Computed values

When V_O near an interface of the Al-doped HfO2/SiO2/Si(001) stack (0.8 Å into the amorphous SiO2 from interface 2, the first interface of SiO2 with HfO2, total charge 0, reaction: Si-Si + H2 → Si-H + H-Si) is calculated with HSE (remark: one path at one site in one model; an end point may not be fully relaxed; may include a change elsewhere in the stack; more than one step, with one saddle converged; not checked against measurements), the apparent activation energy relative to the separated neutral site and gas-phase H2 is 2.84 eV.
We ran HSE on V_O near the SiO2/polar-face 4H-SiC interface (model 3) (0.7 Å into the amorphous SiO2 from interface 1, the Si face, (0001), of 4H-SiC against SiO2, total charge 0, reaction: among the atoms of Si-Si + H2, a step that breaks H-H and forms Si-H and Si-H) (remark: one path at one site in one model; a more direct path may be much lower; not checked against measurements) and found that its apparent activation energy relative to the separated neutral site and gas-phase H2 is 1.27 eV.